Task: estimate the r²SCAN+rVV10 on rev-vdW-DF2 geometries result for an ordered monolayer of the thiol C6HF5S (R-SH → RS* + ½ H2, R = pentafluorophenyl) on bare Al(111) surface (grafting density 3.63 molecules/nm², 2 per simulation cell) (remark: this kind of calculation missed its lab check; such changes were mostly too negative; a thicker slab binds a little more weakly).
Answer: change in work function on coating 0.78 eV

Task: estimate the PBEsol on HSE06 geometries result for a H–Cl defect pair (H_i–Cl_O) in monoclinic zirconium oxide in P21/c (charge -1, spin 1/2, on the O site with 3 Zr at a mean 2.09 Å, about C1 symmetry, nucleus: Cl with 1 H at 2.42 Å, 4 Zr at 2.44 to 2.85 Å and 3 O at 2.55 to 2.77 Å, part of the defect, 2.47 Å from the atom with the most spin).
Answer: quadrupole coupling eQVzz/h of ³⁵Cl 12.2 MHz and net spin on the atom (in its Voronoi cell) 0.019 electrons

Task: estimate the HSE06-D3(BJ)//r²SCAN+rVV10 with a ωB97M-V cluster correction result for the etch step (*Si)GeH3 → *SiH + GeH2(g) (GeH2 leaving; once the site has reacted with 2 H2) on H-terminated Si0.5Ge0.5(100)-(2×1) with one H per dimer atom (site: Ge, initial bonds (Å): H 1.53, H 1.53, H 1.54, Si 2.40, bonds broken: 1.53 and 2.40 Å, cell area: 1.22 nm²) (remark: r2SCAN+rVV10 missed its lab check on desorption; may include the relief of strain in an etched pit; one random arrangement of the alloy).
Answer: reaction energy (to the separated products) 1.83 eV

Task: estimate the RPBE on rescaled r²SCAN geometries result for the Mn_Cu–Si_Cu defect pair in copper (Cu) in Fm-3m (cell with 108 lattice sites, actual separation 2.60 Å, nominal site separation 2.53 Å, 4 mutual host neighbours) (remark: the same calculation in r2SCAN missed its lab check on indium's pairs in Cu and Ag).
Answer: binding energy (positive if they attract) 0.042 eV

Task: estimate the r2SCAN result for Mn substituting for Si at the coincidence interface of C54 TiSi2(001) with Ti-terminated TiN(111) (one solute atom per 1.38 nm², matched at 7:19 surface cells, rotated by 4.2°, TiN strained by -3.1% and -3.6%, with a the shortest axis and c the longest) (remark: not checked against measurements; an idealized interface, with no sites tried inside the TiN; may depend strongly on the coverage; the host has moments that may be an artifact; the interface was relaxed in a higher electronic state; the conductor would break within itself first).
Answer: free-surface segregation energy from a substitutional site in bulk TiSi2 (negative if bound) (solute on the TiSi2 fracture surface) -1.75 eV

Task: estimate the r2SCAN result for a Zn atom (bonded to 4 O; 3.71 Å from the defect) at interstitial H (charge -1; as a hydroxyl; nearest metals In at 2.6 Å, In at 2.7 Å, In at 2.7 Å, In at 3.0 Å and In at 3.1 Å) in amorphous In-Zn-O with In:Zn = 5:1 (remark: such values missed their lab check; a learned potential made the glass; it may ionize in a larger cell; metals trap two of the electrons, and in HSE06 such forms are almost never as stable as charge +1; includes a lasting rearrangement of the glass).
Answer: quadrupole coupling C_Q of ⁶⁷Zn -14.3 MHz and field-gradient asymmetry η 0.89

Task: estimate the r²SCAN+rVV10 result for a C atom (bonded to 3 H and C; one of 4 alike) of intact adsorbed SiH2(NEt2)2 on amorphous InGaZnO4 with 6.9 OH groups/nm² (surface coverage 0.43 nm⁻²) (remark: one small patch, and a learned potential made the glass; the surface is metastable, as it has a lower form; at best metastable, as a reacted form is lower; a bond of the surface opens).
Answer: bond length C-H 1.09 Å, bond length C-C 1.53 Å and height above the adsorbate-free surface's top heavy atom 2.9 Å

Q: What does optB88-vdW//rev-vdW-DF2 give for Al(CH3)2Cl(ads) → Al(CH3)2(ads) + Cl(ads) on the Co(0001) surface (remark: the same calculation in rev-vdW-DF2 missed its lab check; it probably has a faster way to split; only an estimate, as no saddle converged; a reactant or product has no intact minimum; further bonds break past the saddle)?
A: The energy of the transition state relative to the gas-phase reactant is -0.18 eV.

Task: estimate the r²SCAN on HSE06 geometries result for a Sc–B defect pair (Sc_Al–B_Al) in wurtzite aluminium nitride in P63mc (charge -1, spin 1/2, about C1 symmetry, nucleus: Sc with 5 N at 2.08 to 2.86 Å, part of the defect and with the most spin).
Answer: net spin on the atom (in its Voronoi cell) 0.326 electrons

Task: estimate the harmonic transition-state theory on RPBE//rev-vdW-DF2 result for the reaction Cu(iPr-amd)* → Cu* + iPr-amd* on Al-terminated θ-CuAl2(001) precovered with 16.4 H per nm² (1.83 nm² cell, iPr-amd: N,N'-diisopropylacetamidinate) (remark: the surface itself rearranges; the layer rearranges into a higher form than its reference, and a lower one may exist; may include a further rebuilding of the surface; the barrier may be far too high, as the top wasn't joined to the reactant; no saddle, as the path falls straight to the products; may be too fast, as any rise to the separated fragments isn't counted).
Answer: log10 of the forward rate constant in s⁻¹ (200 °C) -8.7, log10 of the forward rate constant in s⁻¹ (300 °C) -5.1 and log10 of the forward rate constant in s⁻¹ (400 °C) -2.6

Task: estimate the PBE0-D3(BJ)//ωB97X-D3(BJ) result for the product complex (PC) for the ligand exchange Ir(CH3)F5(g) + Al(CH3)3(g) → Ir(CH3)2F4(g) + Al(CH3)2F(g) (total spin 3/2) (remark: not checked against measurements; strong spin-orbit coupling is left out).
Answer: enthalpy at 298 K relative to the separated reactants -432.4 kJ/mol

Q: What does r²SCAN + T-matrix give for F on N's site in wurtzite GaN in P63mc (neutral, F relaxed off the site, like an interstitial beside a vacancy) (remark: not checked against measurements; rough, as an atom is too loosely held to be harmonic)?
A: The lowest resonant phonon-scattering frequency (sharp or broad, from the scattering phase shifts) is 2.0 THz.

Task: estimate the HSE06 on r²SCAN+rVV10 geometries result for tetragonal (P42/nmc) HfO2 co-doped with 6.25 at.% Sc and 6.25 at.% V (cation basis) (stress-free, Hf28Sc2V2O64 SQS supercell, one configuration) (remark: not checked against measurements; the tetragonal cell is distorted, and is tetragonal only on average).
Answer: calculated band gap (counting any defect levels) 3.9 eV

Task: estimate the CCSD(T)//ωB97X-D3(BJ) result for the gas-phase dissociative electron attachment e⁻ + MnCp(NH2) → Mn(NH2) + Cp⁻ (remark: not checked against measurements; a ground state's spin is unsure).
Answer: thermochemical threshold energy at 0 K 1.71 eV

Task: estimate the r2SCAN result for a free-standing 1.17 nm thick (110) film of Nb in Im-3m (5 atomic layers, with 6.4 F atoms/nm² adsorbed in an ordered layer on the top face, 300 K, current along [1-1-1], by projection on atomic spheres).
Answer: share of the ballistic conductance (on the adsorbed F) 0.5 %, share of the ballistic conductance (layer 1 from the top) 18.3 %, share of the ballistic conductance (layer 2 from the top) 16.9 %, share of the ballistic conductance (layer 3 from the top) 22.1 %, share of the ballistic conductance (layer 4 from the top) 18.8 % and share of the ballistic conductance (layer 5 from the top) 23.4 %

Task: estimate the r²SCAN+rVV10 result for the band of the antisymmetric C-H stretch of CH3 bonded to Si (6 modes per cell) at the reacting site after the step N-H* + SiMe3(NMe2) → N-SiMe3* + HNMe2 on β-Si3N4(10-10) with NH2 and NH coverages of 4.5 and 4.5 nm⁻² (slab model with a cell area of 1.3 nm²) (remark: not checked against measurements; the product may have lower forms).
Answer: infrared intensity (per cell, field normal to the surface) 26 km/mol

Task: estimate the rev-vdW-DF2 result for TiO(CH3CH(CH3)O) adsorbed at the N/Ti-terminated (100) face of TiN.
Answer: net Bader charge on the adsorbate -0.43 e, work function change on adsorption (one adsorbate per 1.07 nm²) 0.10 eV and highest harmonic wavenumber of the adsorbate 3016 cm-1

Q: What does HISS give for near-interface oxygen vacancy in a-SiO2/a-InGaZnO4 (5.6 Å deep in a-SiO2, measured from interface 2) (remark: one site in one model; shallow levels aren't counted)?
A: The stable charge with the Fermi level at the VBM of amorphous InGaZnO4 is 2 e and the stable charge with the Fermi level at the CBM of amorphous InGaZnO4 is 0.00 e.

Task: estimate the PBEsol ΔSCF on r²SCAN+rVV10 geometries result for a surface O atom (bonded to 2 Ti, and to Hf of the adsorbate; 1.1 Å below the adsorbate-free surface's top heavy atom) beside intact adsorbed HfCl4 on hydroxylated (001) surface of anatase TiO2 with 4.7 terminal OH groups per nm² (surface coverage 0.78 nm⁻²) (remark: its lab check passed, but had no case like this; the real surface's full reconstruction is left out).
Answer: core-level O 1s binding energy (from the vacuum level of the adsorbate-free surface, calibrated to one measured line) 535.90 eV and core-level O 1s binding-energy shift (relative to the substrate's own line) 0.21 eV

Task: estimate the PBEsol on HSE06 geometries result for a vacancy–Ta defect pair (v_O–Ta_Hf) in hafnium zirconate (HfZrO4) in Pc (polar orthorhombic phase, Hf and Zr in alternate (001) planes, charge 0, spin 1/2, on the O site with 2 Hf and 2 Zr at a mean 2.19 Å, about C1 symmetry, nucleus: Zr with 6 O at 2.07 to 2.36 Å, 3.27 Å from the atom with the most spin) (remark: hardly checked against measurements for such a metal; the isotropic part lacks core polarization).
Answer: axial ⁹¹Zr hyperfine coupling b (A∥ = a + 2b) -3.27 MHz

Task: estimate the r²SCAN-D4//ωB97X-D3(BJ) result for the gas-phase protolysis Pt(CH3)Cp(OH)2 + H2O → PtCp(OH)3 + CH4 (remark: the same calculation in ωB97M-V missed its lab check on activation energies).
Answer: activation enthalpy at 298 K (from separated reactants, singlet path) 162.6 kJ/mol

Task: estimate the RPBE on r²SCAN geometries result for Zn on C's site in WC in P-6m2 (rich limits set by the pure elements or spontaneous vacancies, ignoring other compounds) (remark: not checked against measurements).
Answer: solution energy (W-rich, Zn from bulk Zn) 6.35 eV and solution energy (C-rich, Zn from bulk Zn) 6.76 eV

Task: estimate the HSE06 result for Si on Al's site next to Zn on Al's site in alpha-Al2O3 in R-3c (charge -1, spin 1/2, about C1 symmetry, nucleus: O with 3 Al at 1.79 to 1.91 Å, 2.36 Å from the atom with the most spin) (remark: this charge is never the stable one).
Answer: net p spin on the atom (in its PAW sphere) 0.061 electrons

Q: What does r2SCAN give for the V_N + 2F defect close to the Si2N2O/Si(001) interface (0.2 Å deep in Si, measured from interface 1) (remark: one site in one model; the defect moves or rebonds away from this site; not checked against measurements)?
A: The binding energy (positive if bound) relative to 2 separate atoms of interstitial F 3.3 Å into the amorphous Si2N2O (Fermi level at the VBM of Si) is 5.01 eV.

Task: estimate the HSE06 on r²SCAN geometries result for an O atom (bonded to 2 Ga and 1 Zn at 1.82 to 2.00 Å) (the higher in coupling of 2 such) in In-Ga-Zn oxide (amorphous, 1:4:1 metal atomic ratio) (defect-free, melt-quenched sample 4) (remark: such values missed their lab check; a learned potential made the glass; the sign means little, as η is near 1).
Answer: quadrupole coupling C_Q of ¹⁷O 5.22 MHz

Task: estimate the r2SCAN result for Ag migration by the vacancy mechanism in TiSi2 in Cmcm (on Si's site, paired with a vacancy of Si, axes a < c < b) (remark: this method missed its lab check).
Answer: activation energy of diffusion at a fixed vacancy concentration 1.04 eV

Q: What does PBEsol ΔSCF on HSE06 geometries give for a Ge atom (bonded to 2 Si at 2.41 to 2.49 Å and 1 Ge at 2.47 Å; 2.0 Å from the defect's centre; 6.2 Å into the Si0.5Ge0.5 from the interface) at a Ge vacancy (charge -1; spin moment 1 μB; 4.9 Å into the Si0.5Ge0.5 from the interface) in a stack of pseudomorphic Si0.5Ge0.5 layer on the Si(001) substrate (remark: atoms' shifts narrowly missed their lab check; one small model of the interface)?
A: The initial-state part of the Ge 2p shift (relative to the mean line inside the Si0.5Ge0.5 without the defect) is -0.52 eV and the final-state (screening) part of the Ge 2p shift (relative to the mean line inside the Si0.5Ge0.5 without the defect) is -0.20 eV.

Q: What does ωB97X-D3(BJ) give for an intermediate of the gas-phase reaction Hf(CH3O)(MeCp)2(CH3) + SiH(NH2)3 → HfH(MeCp)2(CH3) + Si(NH2)3(OCH3) (singlet, with both the old and the new bonds; second reactant: a molecular model of a hydride on nitride; surface modeled: silicon nitride)?
A: The entropy at 298 K and 1 bar relative to the separated reactants is -231.3 J/(mol K), the Hf-Si distance (additional bond between the two reactants) is 3.11 Å, the Hf-Si Mayer bond order (additional bond between the two reactants) is 0.23 and the total Hirshfeld charge on the first reactant's atoms is 0.14 e.

Q: What does HISS give for near-interface oxygen vacancy in a-Al2O3/a-SiO2 (4.7 Å from interface 1 in a-SiO2, coordinated by 2 Si, E_F at the a-Al2O3 VBM, chemical potential referenced to O2 molecules) (remark: one site in one model; the carrier is trapped on other atoms nearby; its rebonding leaves an atom further out short of a bond; not checked against measurements)?
A: The formation energy (charge +1) is 3.88 eV.

Task: estimate the HSE06 ΔSCF result for an O atom (bonded to 3 Zn at 2.00 to 2.07 Å and 1 In at 2.17 Å; 6.0 Å from the defect's centre; 6.9 Å into the amorphous InGaZn4O7 from the interface) at N on O's site with added H (charge +3; spin moment 1 μB; 5.8 Å into the amorphous InGaZn4O7 from the interface) in a stack of amorphous Al2O3 on amorphous InGaZn4O7 (remark: atoms' shifts narrowly missed their lab check; one small model of the interface; the mean of any spin-split line; includes a wider rearrangement of the stack; atoms move off their sites).
Answer: core-level O 1s binding-energy shift (relative to the mean line inside the amorphous InGaZn4O7 without the defect) 0.01 eV

Task: estimate the transition-state theory with Eckart tunneling on ωB97M-V//ωB97X-D3(BJ) result for the abstraction Sn(CH3)4(g) + CF3(g) → Sn(CH2)(CH3)3(g) + CHF3(g).
Answer: log10 of the reaction probability per collision (100 °C, high-pressure limit) -7.8, log10 of the reaction probability per collision (200 °C, high-pressure limit) -7.1, log10 of the reaction probability per collision (300 °C, high-pressure limit) -6.7 and log10 of the reaction probability per collision (400 °C, high-pressure limit) -6.3

Task: estimate the rev-vdW-DF2//r²SCAN+rVV10 result for the reaction O-H* + O-Ta(NtBu)(NEt2)2* → (O)2Ta(NtBu)(NEt2)* + HNEt2 (later ligand exchange; following O-H* + Ta(NtBu)(NEt2)3 → O-Ta(NtBu)(NEt2)2* + HNEt2; the grafted Ta is bonded to two O and one OH of the surface) on hydroxylated monoclinic HfO2(001), with 7.6 bridging OH per nm² (1.06 nm² cell) (remark: not checked against measurements).
Answer: reaction energy (to the separated products) 1.46 eV, reaction energy (to the separated products, at the best site found) 0.88 eV, reaction energy (to the adsorbed products, before desorption) -0.13 eV and desorption energy of the gaseous product 1.58 eV